Calculated properties

wurtzite zinc oxide (space group P63mc, hexagonal), (S_{O} + Va_{O}) complex, charge 0, Cs symmetry; PBEsol at r²SCAN's lattice; average distance between the defect S atom and 4 neighboring Zn atoms: 2.253 Å